Relaxed structures from a DFT study of interstitial H near the interface of orthorhombic Hf0.5Zr0.5O2(100) on amorphous SiO2

They can include metastable forms and reference structures, such as a clean host or a free molecule. Learned potentials proposed many of the starting structures, and made any amorphous part.

A periodic cell (HHf25O174Si37Zr25, charge -1), relaxed in r2SCAN:
262
Lattice="11.3069 0 0 0.0483 11.343 0 0 0 25.8547" pbc="T T T"
O 9.681 8.028 0.014
O 11.185 10.303 0.028
O 6.734 1.09 0.139
O 2.864 6.028 0.188
O 4.934 7.676 0.237
O 9.305 1.903 0.27
O 0.328 6.801 0.336
O 7.256 8.854 0.251
O 4.876 4.137 0.399
O 2.446 10.945 0.353
Zr 2.429 1.867 0.935
Zr 9.111 4.147 0.927
Hf 1.081 4.986 0.927
Hf 3.549 9.32 1.054
Zr 11.296 8.639 1.186
Hf 5.914 2.796 1.348
Zr 4.647 5.86 1.296
Zr 6.835 10.717 1.254
Hf 10.466 0.635 1.424
Hf 8.235 7.421 1.399
O 8.798 10.754 1.726
O 4.259 1.608 1.768
O 10.913 3.697 1.808
O 6.601 6.209 1.845
O 1.858 8.468 1.887
O 7.696 3.338 2.416
O 2.031 3.437 2.427
O 5.331 10.102 2.398
O 0.942 1.108 2.451
O 8.904 5.627 2.569
O 9.923 7.944 2.56
O 6.491 1.041 2.73
O 3.235 5.607 2.684
O 4.16 7.941 2.654
O 11.037 10.259 2.681
O 0.713 6.127 2.936
O 5.298 4.033 3.001
O 7.492 8.683 2.966
O 3.016 10.74 3.014
O 9.788 1.634 3.101
Zr 4.606 0.525 3.611
Zr 0.268 2.87 3.606
Zr 7.067 5.13 3.643
Zr 2.426 7.344 3.621
Zr 9.274 9.713 3.72
Hf 7.953 1.831 4.01
Hf 3.434 4.092 4.021
Hf 10.315 6.314 4.008
Hf 5.653 8.606 3.955
Hf 1.262 10.901 3.974
O 3.493 1.997 4.444
O 10.332 4.25 4.501
O 5.822 6.543 4.454
O 1.24 8.81 4.492
O 8.091 11.115 4.514
O 0.509 1.298 5.02
O 5.066 10.352 5.026
O 7.299 3.571 5.053
O 2.753 5.828 5.131
O 9.573 8.107 5.054
O 1.682 3.568 5.225
O 8.476 5.842 5.209
O 6.182 1.309 5.323
O 3.943 8.096 5.251
O 10.716 10.398 5.267
O 4.687 4.261 5.711
O 0.187 6.532 5.713
O 6.963 8.822 5.668
O 2.476 11.092 5.706
O 9.166 2.025 5.752
Zr 2.309 1.813 6.285
Zr 9.11 4.096 6.297
Zr 4.578 6.362 6.283
Zr 0.076 8.645 6.272
Zr 6.856 10.904 6.287
Hf 10.366 0.645 6.609
Hf 8.127 7.437 6.588
Hf 3.655 9.692 6.609
Hf 5.863 2.889 6.662
Hf 1.369 5.145 6.659
O 6.439 6.231 7.091
O 1.931 8.569 7.12
O 4.143 1.74 7.177
O 10.954 3.979 7.154
O 8.682 10.839 7.165
O 0.828 1.135 7.585
O 9.897 7.96 7.641
O 7.63 3.441 7.715
O 3.153 5.665 7.697
O 5.411 10.244 7.66
O 8.786 5.698 7.839
O 4.285 7.99 7.847
O 11.034 10.228 7.826
O 1.998 3.4 7.934
O 6.536 1.167 7.974
O 0.754 6.268 8.339
O 7.516 8.567 8.317
O 9.768 1.758 8.421
O 5.239 3.955 8.416
O 3.067 10.824 8.368
Zr 6.945 5.229 8.916
Zr 2.509 7.446 8.883
Zr 9.22 9.746 8.893
Zr 4.753 0.654 8.97
Zr 0.18 2.897 8.956
Hf 1.221 10.832 9.143
Hf 10.214 6.431 9.188
Hf 5.702 8.716 9.288
Hf 7.938 1.938 9.357
Hf 3.424 4.053 9.353
O 1.193 8.771 9.635
O 5.688 6.618 9.66
O 10.304 4.361 9.822
O 3.536 1.982 9.988
O 8.284 11.284 9.969
O 0.649 1.227 10.087
O 9.609 8.167 10.233
O 2.717 5.837 10.257
O 5.14 10.471 10.265
O 7.301 3.71 10.404
O 8.412 5.988 10.402
O 10.715 10.398 10.373
O 3.889 8.219 10.515
O 6.186 1.462 10.625
O 1.606 3.554 10.633
O 7.027 8.963 10.925
O 4.662 4.318 11.042
O 11.314 6.553 11.021
O 2.242 10.84 11.108
O 9.155 2.207 11.157
Zr 4.441 6.424 11.445
Zr 2.175 1.559 11.521
Zr 9.032 4.289 11.516
Zr 0.148 8.681 11.461
Hf 9.986 0.408 11.693
Zr 6.741 10.967 11.69
Hf 8.245 7.571 11.84
Hf 1.226 5.268 11.873
Hf 5.887 3.05 12.112
O 6.379 6.421 12.126
O 1.859 8.239 12.263
Hf 3.371 9.54 12.307
O 10.86 3.99 12.525
O 0.274 1.479 12.576
O 8.458 11.107 12.611
O 3.016 5.802 12.841
O 9.908 8.172 12.881
O 3.476 0.938 12.952
O 8.753 5.819 13.001
O 10.962 10.325 12.972
O 6.083 1.273 13.138
O 5.199 10.382 13.107
O 7.415 3.834 13.209
O 4.609 7.783 13.153
O 1.873 3.257 13.287
Si 0.255 2.848 13.428
Si 6.098 7.276 13.549
O 7.29 8.318 13.515
O 4.498 3.39 13.559
Si 4.803 0.497 13.797
O 0.808 5.862 13.783
Si 10.358 9.243 14.049
Si 7.774 5.169 14.159
O 2.726 9.863 14.162
Si 2.29 6.111 14.339
Si 3.143 3.479 14.403
O 6.435 6.047 14.583
O 10.962 2.578 14.838
O 0.359 8.675 14.784
O 2.89 4.864 15.184
O 2.59 7.436 15.184
Si 1.913 8.917 15.177
O 9.239 9.473 15.184
O 4.765 0.659 15.418
O 2.849 2.303 15.474
O 8.602 4.958 15.493
O 0.276 0.208 15.974
Si 11.013 1.718 16.22
Si 4.087 1.806 16.388
O 5.008 3.15 16.543
O 9.658 7.193 16.462
O 9.457 1.513 16.61
Si 9.303 8.764 16.67
O 1.828 9.539 16.679
Si 9.474 5.575 16.755
O 10.678 4.579 16.976
Si 0.559 10.441 17.152
O 0.571 2.494 17.297
O 7.454 3.04 17.284
O 10.52 9.547 17.43
O 7.87 8.985 17.462
Si 6.02 3.575 17.741
O 3.691 1.345 17.893
Si 8.656 2.139 17.865
O 6.083 5.152 18.13
O 8.629 5.572 18.124
Si 11.193 3.572 18.409
O 0.911 11.244 18.51
O 7.963 0.892 18.652
O 9.641 3.001 18.778
Si 7.14 8.864 18.935
Si 7.335 5.779 19.001
O 5.54 2.755 19.052
O 0.39 5.027 19.058
O 5.528 9.11 19.222
Si 4.265 1.817 19.358
O 7.269 7.333 19.391
H 0.545 2.826 19.547
O 1.585 7.146 19.817
O 7.899 9.908 19.913
O 10.017 0.04 20.046
Si 8.428 0.074 19.955
Si 0.306 11.027 19.989
O 4.755 0.522 20.169
Si 1.135 5.659 20.282
O 0.503 9.466 20.289
O 3.31 2.593 20.424
O 7.439 5 20.406
O 3.14 9.093 20.541
Si 1.657 8.454 20.733
Si 4.751 8.918 20.655
O 2.494 4.985 20.825
O 1.002 0.534 21.128
O 5.01 4.419 21.175
O 7.908 0.858 21.257
Si 3.507 3.904 21.386
O 5.1 7.503 21.371
O 0.177 5.779 21.601
Si 6.524 4.619 21.666
Si 4.725 0.191 21.761
O 5.25 10 21.766
O 7.169 3.277 22.274
O 1.237 8.082 22.267
O 3.273 0.373 22.391
Si 7.222 1.684 22.424
Si 1.706 0.678 22.548
O 5.717 1.132 22.617
O 6.465 5.788 22.795
Si 0.498 6.744 22.847
Si 5.433 7.032 22.885
O 3.361 3.719 23.007
O 1.418 2.147 23.165
O 4.08 6.678 23.683
O 10.434 6.872 23.699
O 1.211 10.951 23.66
O 8.11 1.429 23.766
O 6.166 8.209 23.755
O 1.601 6.195 23.892
Si 2.526 2.886 24.118
Si 2.813 6.95 24.678
O 3.34 1.781 24.963
O 2.644 8.483 25.175
Si 5.875 8.689 25.248
Si 1.135 11.131 25.244
Si 7.931 1.928 25.264
Si 10.194 6.486 25.264
O 1.875 3.609 25.478
O 10.681 4.827 25.501
O 7.438 3.431 25.629
O 5.206 10.12 25.621
O 0.595 1.256 25.778
O 8.644 5.934 25.802

A periodic cell (HHf25O174Si37Zr25, charge -1), relaxed in r2SCAN:
262
Lattice="11.3069 0 0 0.0483 11.343 0 0 0 25.8547" pbc="T T T"
O 11.171 10.273 0.026
O 2.881 6.004 0.127
O 6.715 1.073 0.15
O 4.947 7.659 0.234
O 9.292 1.864 0.255
O 0.355 6.772 0.279
O 7.273 8.845 0.271
O 2.432 10.91 0.349
O 4.882 4.119 0.387
Zr 9.114 4.106 0.919
Hf 1.101 4.968 0.929
Zr 2.417 1.834 0.952
Hf 3.55 9.29 1.03
Zr 11.293 8.596 1.162
Hf 5.909 2.776 1.341
Zr 4.64 5.839 1.281
Zr 6.826 10.704 1.263
Hf 10.455 0.609 1.425
Hf 8.24 7.383 1.375
O 8.79 10.739 1.734
O 4.251 1.597 1.778
O 10.918 3.674 1.806
O 6.6 6.187 1.83
O 1.859 8.439 1.858
O 7.684 3.318 2.409
O 2.024 3.405 2.438
O 5.319 10.083 2.395
O 0.926 1.085 2.456
O 9.913 7.922 2.532
O 3.191 5.582 2.64
O 8.9 5.601 2.563
O 4.154 7.917 2.648
O 6.48 1.024 2.737
O 11.033 10.229 2.672
O 0.694 6.124 2.915
O 5.283 4.036 2.99
O 7.489 8.65 2.965
O 3.004 10.731 3.016
O 9.777 1.62 3.096
Zr 4.591 0.51 3.615
Zr 0.256 2.854 3.609
Zr 7.059 5.117 3.634
Zr 2.419 7.331 3.609
Zr 9.262 9.694 3.709
Hf 5.65 8.59 3.95
Hf 7.943 1.815 4.011
Hf 3.425 4.082 4.01
Hf 10.304 6.3 4.001
Hf 1.249 10.885 3.973
O 3.491 1.992 4.449
O 5.814 6.528 4.448
O 10.325 4.24 4.5
O 1.238 8.794 4.483
O 8.085 11.099 4.511
O 0.5 1.286 5.026
O 7.289 3.56 5.047
O 9.57 8.091 5.04
O 5.061 10.338 5.023
O 2.75 5.817 5.111
O 1.674 3.56 5.226
O 8.466 5.832 5.207
O 6.178 1.299 5.329
O 3.939 8.086 5.254
O 10.71 10.385 5.265
O 9.161 2.017 5.749
O 4.678 4.255 5.708
O 0.183 6.522 5.704
O 6.957 8.812 5.664
O 2.47 11.085 5.707
Zr 2.302 1.808 6.286
Zr 9.101 4.087 6.296
Zr 4.569 6.351 6.28
Zr 0.07 8.635 6.268
Zr 6.848 10.893 6.287
Hf 10.362 0.637 6.61
Hf 8.119 7.429 6.585
Hf 3.648 9.684 6.61
Hf 5.853 2.883 6.661
Hf 1.362 5.14 6.657
O 6.426 6.233 7.094
O 1.923 8.56 7.119
O 4.133 1.739 7.176
O 10.946 3.979 7.153
O 8.677 10.837 7.16
O 0.822 1.135 7.598
O 9.887 7.96 7.632
O 7.618 3.44 7.714
O 3.142 5.666 7.693
O 5.399 10.242 7.655
O 8.775 5.697 7.836
O 11.032 10.225 7.827
O 1.989 3.402 7.938
O 4.274 7.989 7.861
O 6.522 1.169 7.979
O 0.746 6.273 8.337
O 7.506 8.567 8.317
O 9.759 1.76 8.417
O 5.228 3.956 8.419
O 3.057 10.821 8.373
Zr 6.932 5.231 8.919
Zr 2.501 7.445 8.889
Zr 9.207 9.752 8.891
Zr 4.74 0.656 8.972
Zr 0.171 2.898 8.958
Hf 10.204 6.435 9.182
Hf 1.212 10.838 9.152
Hf 5.695 8.717 9.294
Hf 7.926 1.941 9.358
Hf 3.416 4.054 9.363
O 1.195 8.779 9.644
O 5.683 6.621 9.677
O 10.294 4.369 9.809
O 3.517 1.981 9.988
O 8.263 11.287 9.954
O 0.622 1.228 10.112
O 9.599 8.171 10.228
O 2.715 5.842 10.265
O 5.15 10.479 10.255
O 7.292 3.718 10.412
O 8.4 5.996 10.397
O 10.7 10.402 10.367
O 3.886 8.224 10.55
O 6.178 1.474 10.644
O 1.596 3.563 10.635
O 7.016 8.967 10.935
O 11.3 6.56 11.02
O 9.159 2.221 11.142
O 4.653 4.317 11.053
O 2.241 10.848 11.131
Zr 2.165 1.574 11.536
Zr 9.033 4.3 11.504
Zr 4.437 6.425 11.469
Zr 0.127 8.687 11.457
Hf 10.002 0.434 11.683
Zr 6.729 10.979 11.696
Hf 8.23 7.578 11.84
Hf 1.219 5.285 11.881
Hf 5.894 3.066 12.14
O 6.373 6.403 12.155
O 1.825 8.24 12.287
Hf 3.336 9.533 12.342
O 10.861 4.011 12.506
O 0.269 1.506 12.613
O 8.461 11.132 12.587
O 2.989 5.845 12.86
O 9.878 8.215 12.88
O 3.466 0.987 12.966
O 8.772 5.832 12.99
O 10.974 10.351 12.95
O 5.164 10.398 13.104
O 6.068 1.285 13.16
O 7.451 3.833 13.232
O 4.611 7.765 13.207
O 1.868 3.305 13.293
Si 0.248 2.889 13.441
O 7.284 8.317 13.524
O 4.509 3.452 13.574
Si 6.107 7.259 13.581
Si 4.78 0.51 13.811
O 0.779 5.885 13.794
Si 10.318 9.309 14.029
Si 7.83 5.169 14.17
O 2.674 9.882 14.191
Si 3.147 3.53 14.409
Si 2.253 6.16 14.36
O 6.5 6.044 14.62
O 10.917 2.691 14.848
O 0.282 8.729 14.819
O 9.175 9.628 15.117
O 2.877 4.913 15.195
O 2.499 7.483 15.235
Si 1.833 8.976 15.227
O 4.714 0.639 15.43
O 2.852 2.341 15.456
O 8.736 4.993 15.477
O 0.247 0.356 15.973
Si 10.99 1.86 16.262
Si 4.055 1.807 16.395
O 9.443 7.372 16.453
O 5.025 3.1 16.571
Si 9.161 8.969 16.621
Si 9.432 5.775 16.736
O 1.712 9.65 16.713
O 9.538 1.795 16.846
O 10.883 5.131 17.041
O 0.694 2.756 17.171
Si 0.44 10.58 17.154
O 7.495 2.937 17.282
O 7.731 9.196 17.384
O 10.405 9.677 17.393
Si 6.075 3.439 17.779
O 3.565 1.357 17.883
Si 11.267 3.896 18.065
O 8.634 5.497 18.093
O 6.09 5.013 18.219
Si 8.693 2.293 18.277
O 0.607 0.11 18.509
O 8.461 0.656 18.663
O 10.017 3.227 18.8
Si 7.1 8.893 18.872
O 5.513 2.595 19.047
Si 7.334 5.74 18.984
O 7.225 7.324 19.118
O 0.993 4.437 19.177
O 5.513 9.13 19.24
Si 4.169 1.781 19.353
H 7.983 2.729 19.536
O 1.52 6.961 19.692
O 0.794 9.421 19.947
O 7.937 9.765 19.939
Si 0.357 10.958 20.019
Si 8.618 11.236 20.046
O 4.53 0.438 20.158
Si 1.354 5.478 20.316
O 3.285 2.647 20.434
O 7.523 5.186 20.484
O 10.149 11.037 20.494
Si 1.686 8.287 20.598
O 3.22 8.787 20.62
Si 4.831 8.845 20.698
O 2.776 5.133 20.984
O 1.152 0.461 21.097
O 5.188 4.248 21.22
O 7.906 0.709 21.265
Si 3.655 3.881 21.45
O 5.346 7.463 21.382
O 0.288 5.552 21.555
Si 4.708 0.173 21.749
Si 6.677 4.586 21.705
O 5.258 9.987 21.78
O 1.041 8 22.071
O 7.394 3.245 22.232
Si 7.269 1.646 22.366
O 3.316 0.32 22.514
O 5.71 1.216 22.474
Si 1.749 0.637 22.568
Si 0.48 6.63 22.758
O 6.519 5.692 22.895
Si 5.54 6.981 22.914
O 3.448 3.669 23.058
O 1.465 2.122 23.157
O 4.13 6.691 23.643
O 10.427 6.722 23.632
O 1.181 10.929 23.657
O 8.06 1.346 23.766
O 1.643 6.227 23.799
O 6.254 8.162 23.788
Si 2.565 2.847 24.137
Si 2.846 6.942 24.627
O 3.352 1.738 24.998
O 2.674 8.469 25.139
Si 7.914 1.891 25.249
Si 10.209 6.427 25.228
Si 1.119 11.104 25.244
Si 5.901 8.669 25.257
O 1.891 3.579 25.484
O 10.699 4.782 25.504
O 7.438 3.4 25.614
O 5.221 10.099 25.613
O 0.587 1.23 25.78
O 8.655 5.886 25.79
O 9.694 7.972 25.819

A periodic cell (HHf25O174Si37Zr25, charge -1), relaxed in r2SCAN:
262
Lattice="11.3069 0 0 0.0483 11.343 0 0 0 25.8547" pbc="T T T"
O 9.699 7.993 0.013
O 2.864 6.018 0.074
O 11.228 10.251 0.108
O 6.736 1.089 0.168
O 4.986 7.669 0.237
O 9.311 1.902 0.315
O 0.372 6.796 0.252
O 7.291 8.863 0.254
O 4.867 4.121 0.404
O 2.493 10.96 0.448
Zr 9.115 4.145 0.941
Hf 1.098 4.989 0.905
Zr 2.429 1.867 0.953
Hf 3.593 9.314 1.06
Zr 11.304 8.568 1.226
Zr 4.629 5.86 1.256
Zr 6.837 10.71 1.269
Hf 10.471 0.607 1.447
Hf 5.912 2.79 1.361
Hf 8.225 7.401 1.388
O 8.799 10.751 1.749
O 4.255 1.611 1.794
O 10.922 3.723 1.825
O 6.589 6.185 1.842
O 1.89 8.466 1.871
O 7.687 3.335 2.431
O 2.026 3.425 2.438
O 5.319 10.105 2.401
O 0.935 1.099 2.48
O 3.185 5.601 2.622
O 8.893 5.62 2.578
O 9.887 7.935 2.567
O 6.49 1.036 2.747
O 4.178 7.921 2.656
O 11.032 10.236 2.715
O 0.685 6.192 2.909
O 5.282 4.037 3.011
O 7.475 8.681 2.963
O 9.789 1.637 3.115
O 3.02 10.735 3.081
Zr 4.599 0.531 3.632
Zr 0.26 2.866 3.613
Zr 7.053 5.129 3.645
Zr 2.429 7.351 3.613
Zr 9.261 9.708 3.73
Hf 7.95 1.832 4.019
Hf 3.425 4.098 4.005
Hf 10.302 6.315 4.015
Hf 5.652 8.608 3.963
Hf 1.254 10.901 3.997
O 3.489 2.009 4.461
O 10.331 4.256 4.512
O 5.819 6.546 4.465
O 1.241 8.803 4.5
O 8.088 11.118 4.528
O 0.502 1.302 5.046
O 5.069 10.353 5.04
O 7.293 3.572 5.063
O 2.755 5.829 5.107
O 9.572 8.102 5.062
O 1.673 3.576 5.229
O 8.466 5.843 5.219
O 6.176 1.313 5.336
O 3.939 8.1 5.261
O 10.711 10.396 5.287
O 4.678 4.266 5.717
O 0.185 6.531 5.716
O 6.967 8.825 5.673
O 2.466 11.098 5.74
O 9.162 2.029 5.765
Zr 2.304 1.823 6.295
Zr 9.105 4.097 6.303
Zr 4.574 6.361 6.284
Zr 0.075 8.644 6.279
Zr 6.853 10.909 6.296
Hf 10.367 0.649 6.621
Hf 8.122 7.438 6.595
Hf 3.652 9.695 6.618
Hf 5.855 2.896 6.666
Hf 1.364 5.148 6.659
O 6.43 6.239 7.106
O 1.929 8.568 7.131
O 4.138 1.747 7.188
O 10.951 3.985 7.164
O 8.68 10.845 7.175
O 0.826 1.143 7.611
O 9.892 7.965 7.646
O 7.623 3.447 7.726
O 3.143 5.673 7.694
O 5.406 10.248 7.666
O 8.78 5.702 7.848
O 11.037 10.231 7.837
O 1.994 3.407 7.941
O 4.281 7.994 7.864
O 6.53 1.174 7.985
O 0.75 6.276 8.347
O 7.511 8.572 8.328
O 9.764 1.765 8.432
O 5.234 3.965 8.426
O 3.066 10.822 8.389
Zr 6.941 5.235 8.924
Zr 2.505 7.451 8.89
Zr 9.215 9.755 8.897
Zr 4.748 0.657 8.976
Zr 0.178 2.901 8.965
Hf 10.209 6.438 9.19
Hf 1.218 10.839 9.157
Hf 5.699 8.721 9.297
Hf 7.931 1.945 9.364
Hf 3.42 4.056 9.361
O 5.691 6.623 9.684
O 1.196 8.78 9.651
O 10.299 4.37 9.822
O 3.525 1.984 9.994
O 8.274 11.291 9.97
O 0.632 1.228 10.118
O 9.601 8.172 10.238
O 2.721 5.842 10.265
O 5.156 10.479 10.263
O 7.297 3.72 10.422
O 8.407 5.994 10.412
O 10.707 10.402 10.373
O 3.89 8.223 10.544
O 6.183 1.474 10.644
O 1.599 3.563 10.637
O 7.021 8.966 10.944
O 11.3 6.56 11.028
O 4.655 4.313 11.058
O 2.25 10.846 11.137
O 9.161 2.223 11.157
Zr 2.178 1.566 11.535
Zr 9.04 4.299 11.515
Zr 4.445 6.423 11.462
Zr 0.131 8.686 11.465
Hf 10.001 0.431 11.687
Zr 6.739 10.977 11.698
Hf 8.234 7.576 11.847
Hf 1.228 5.286 11.872
Hf 5.9 3.061 12.13
O 6.378 6.396 12.16
O 1.834 8.225 12.279
Hf 3.346 9.522 12.337
O 10.871 4.005 12.517
O 0.278 1.498 12.611
O 8.465 11.134 12.601
O 3.004 5.826 12.854
O 9.879 8.209 12.883
O 3.476 0.994 12.978
O 8.774 5.827 13.017
O 10.97 10.346 12.956
O 5.171 10.394 13.105
O 6.081 1.281 13.159
O 7.446 3.827 13.238
O 4.611 7.767 13.193
O 1.898 3.286 13.286
Si 0.28 2.884 13.428
O 7.281 8.315 13.53
O 4.535 3.444 13.588
Si 6.103 7.26 13.579
Si 4.793 0.506 13.808
O 0.793 5.864 13.791
Si 10.319 9.3 14.037
Si 7.807 5.165 14.172
O 2.68 9.87 14.178
Si 2.269 6.141 14.349
Si 3.167 3.521 14.408
O 6.481 6.045 14.624
O 0.291 8.706 14.804
O 11.014 2.679 14.864
O 9.159 9.608 15.112
O 2.889 4.901 15.194
O 2.526 7.465 15.207
Si 1.847 8.949 15.208
O 4.746 0.639 15.431
O 2.888 2.356 15.492
O 8.667 4.953 15.513
O 0.342 0.26 15.89
Si 11.102 1.745 16.201
Si 4.105 1.805 16.403
O 9.426 7.352 16.416
O 9.553 1.592 16.623
O 5.116 3.078 16.575
Si 9.158 8.951 16.621
Si 9.396 5.769 16.736
O 1.755 9.57 16.707
O 10.824 5.068 17.023
O 0.611 2.698 17.229
Si 0.5 10.511 17.16
O 10.414 9.662 17.341
O 7.737 9.167 17.426
O 7.524 2.938 17.486
Si 6.065 3.488 17.828
O 3.639 1.378 17.897
Si 8.823 2.12 17.958
Si 11.161 3.853 18.075
O 8.632 5.548 18.124
O 6.105 5.079 18.168
O 0.611 0.196 18.369
O 9.821 3.164 18.691
O 8.394 0.834 18.8
Si 7.003 8.906 18.888
Si 7.327 5.787 19.01
O 5.519 2.681 19.116
O 5.38 8.98 19.162
O 0.766 4.398 19.264
O 7.287 7.365 19.252
Si 4.183 1.811 19.387
O 1.288 6.976 19.606
O 0.844 9.577 19.635
O 7.593 9.98 19.93
Si 0.256 11.207 19.973
Si 8.631 11.215 20.088
O 4.596 0.484 20.179
H 11.057 1.297 20.157
Si 1.221 5.525 20.302
O 10.056 10.561 20.296
O 3.234 2.664 20.405
O 7.451 5.062 20.441
Si 1.489 8.387 20.419
O 3.099 8.61 20.571
Si 4.687 8.732 20.634
O 2.695 5.168 20.856
O 1.283 0 21.237
O 8.203 0.818 21.334
O 5.087 4.274 21.287
Si 3.533 3.925 21.416
O 5.295 7.399 21.354
O 0.237 5.599 21.6
Si 6.601 4.563 21.718
O 5.109 9.883 21.708
Si 4.741 0.11 21.752
O 0.778 8.139 21.891
O 7.306 3.212 22.234
Si 7.363 1.613 22.409
O 5.883 0.991 22.48
O 3.424 0.424 22.588
Si 1.815 0.49 22.626
Si 0.397 6.787 22.703
O 6.53 5.705 22.876
Si 5.531 6.987 22.898
O 3.239 3.72 23.007
O 1.412 1.98 23.171
O 10.377 6.793 23.64
O 1.623 6.481 23.705
O 4.146 6.691 23.666
O 8.146 1.395 23.82
O 6.245 8.184 23.759
O 1.343 10.803 23.781
Si 2.462 2.821 24.106
Si 2.847 7.012 24.609
O 3.341 1.804 25
Si 10.195 6.466 25.228
O 2.742 8.526 25.173
Si 5.917 8.684 25.24
Si 7.943 1.919 25.298
Si 1.182 11.073 25.329
O 1.806 3.584 25.452
O 10.679 4.819 25.505
O 7.442 3.422 25.645
O 5.246 10.115 25.617
O 0.604 1.206 25.806
O 8.639 5.918 25.797
